* amorphous oxide of In and Ga in the atomic ratio 1:2, O atom (bonded to 2 In and 1 Ga; to 2 In and 2 Ga without the defect; 3.98 Å from the defect) at interstitial H (charge -1; as a hydroxyl; nearest metals Ga at 2.4 Å, Ga at 2.5 Å, Ga at 2.6 Å, Ga at 2.6 Å and In at 2.8 Å): r2SCAN (remark: not checked against measurements; a learned potential made the glass; metals trap two of the electrons, and in HSE06 such forms are almost never as stable as charge +1; includes a lasting rearrangement of the glass; without the cell's charged background, about 0.2 eV higher per unit of positive charge; with the core hole its sign may differ) initial-state ΔBE(O 1s) vs. the O mean in the defect-free film -0.12 eV, initial-state O 1s core-level binding energy shift relative to the same atom in the defect-free structure -0.36 eV
* amorphous oxide of In and Zn in the atomic ratio 5:1, O atom (bonded to 3 In and 1 Zn; 3.17 Å from the defect) at interstitial H (charge -1; as H on metal; nearest metals In at 1.9 Å, In at 1.9 Å, In at 3.2 Å, In at 3.2 Å and In at 3.5 Å): r2SCAN (remark: not checked against measurements; a learned potential made the glass; usually not the lowest form at this charge; includes a lasting rearrangement of the glass; without the cell's charged background, about 0.2 eV higher per unit of positive charge; with the core hole its sign may differ) initial-state ΔBE(O 1s) vs. the O mean in the defect-free film -0.14 eV, initial-state O 1s core-level binding energy shift relative to the same atom in the defect-free structure -0.02 eV
* amorphous oxide with a metal composition of In:Ga:Zn = 1:2:1, O atom (bonded to 1 In, 1 Ga and 1 Zn; 3.16 Å from the defect) at an O vacancy (charge +2; the missing O was bonded to 2 Ga and 2 Zn; nearest metals Ga at 2.1 Å, Zn at 2.2 Å, Zn at 2.5 Å, Ga at 2.6 Å and Ga at 3.4 Å): r2SCAN (remark: not checked against measurements; a learned potential made the glass; without the cell's charged background, about 0.2 eV higher per unit of positive charge; with the core hole its sign may differ) initial-state ΔBE(O 1s) vs. the O mean in the defect-free film 0.18 eV, initial-state O 1s core-level binding energy shift relative to the same atom in the defect-free structure 0.30 eV
* amorphous oxide with a metal composition of In:Ga:Zn = 5:1:3, O atom (bonded to 4 In; 3.38 Å from the defect) at an O vacancy (charge +2; the missing O was bonded to 2 In and 1 Ga; nearest metals In at 1.4 Å, In at 2.5 Å, Zn at 2.9 Å, Ga at 3.0 Å and Zn at 3.3 Å): r2SCAN (remark: not checked against measurements; a learned potential made the glass; includes a lasting rearrangement of the glass; without the cell's charged background, about 0.2 eV higher per unit of positive charge; with the core hole its sign may differ) initial-state ΔBE(O 1s) vs. the O mean in the defect-free film 0.52 eV, initial-state O 1s core-level binding energy shift relative to the same atom in the defect-free structure 0.22 eV
* amorphous Ga-Zn oxide (Ga:Zn = 5:1), O atom (neighbours Ga at 1.83 Å (which has 4 O), Ga at 1.88 Å (4 O), Ga at 1.99 Å (6 O); 2.36 Å from the defect) at interstitial H (charge -1; as H on metal; nearest metals Zn at 1.6 Å, Ga at 1.7 Å, Ga at 3.0 Å, Ga at 3.1 Å and Ga at 3.6 Å): r2SCAN (remark: not checked against measurements; a learned potential made the glass; usually not the lowest form at this charge; without the cell's charged background, about 0.2 eV higher per unit of positive charge; with the core hole its sign may differ) initial-state ΔBE(O 1s) vs. the O mean in the defect-free film -0.41 eV, initial-state O 1s core-level binding energy shift relative to the same atom in the defect-free structure -0.80 eV
* amorphous oxide of In and Ga in the atomic ratio 1:1, O atom (neighbours Ga at 1.84 Å (which has 4 O), In at 2.03 Å (6 O), In at 2.08 Å (5 O); 2.5 Å from the defect) at interstitial H (charge -1; as H on metal; nearest metals In at 1.8 Å, In at 2.2 Å, In at 2.5 Å, Ga at 3.0 Å and Ga at 3.2 Å): r2SCAN (remark: not checked against measurements; a learned potential made the glass; usually not the lowest form at this charge; without the cell's charged background, about 0.2 eV higher per unit of positive charge; with the core hole its sign may differ) initial-state ΔBE(O 1s) vs. the O mean in the defect-free film -0.01 eV, initial-state O 1s core-level binding energy shift relative to the same atom in the defect-free structure -0.64 eV
* amorphous In-Zn oxide (In:Zn = 2:1), O atom (bonded to 4 In; 3.68 Å from the defect) at an O vacancy (charge 0; the missing O was bonded to 3 In; nearest metals In at 1.6 Å, In at 2.0 Å, In at 2.4 Å, Zn at 3.1 Å and In at 3.5 Å): r2SCAN (remark: not checked against measurements; a learned potential made the glass; with the core hole its sign may differ) initial-state ΔBE(O 1s) vs. the O mean in the defect-free film 0.46 eV, initial-state O 1s core-level binding energy shift relative to the same atom in the defect-free structure 0.16 eV
* a-InGaZnO₄ obtained at a quenching rate of 270 K ps⁻¹, O atom (bonded to 2 In and 2 Ga; to 2 In, 1 Ga and 1 Zn without the defect; 3.94 Å from the defect) at an O vacancy with one H 3.0 Å away (charge -1; as H on metal; the missing O was bonded to 1 In, 1 Ga and 1 Zn; the metals nearest to the vacant site are Zn at 1.6 Å, In at 2.0 Å, Ga at 2.5 Å, Zn at 3.1 Å and Zn at 3.5 Å): r2SCAN (remark: not checked against measurements; a learned potential made the glass; it may ionize in a larger cell; metals trap two of the electrons, and in HSE06 such forms are almost never as stable as charge +1; includes a lasting rearrangement of the glass; without the cell's charged background, about 0.2 eV higher per unit of positive charge; with the core hole its sign may differ) initial-state ΔBE(O 1s) vs. the O mean in the defect-free film 0.01 eV, initial-state O 1s core-level binding energy shift relative to the same atom in the defect-free structure 0.34 eV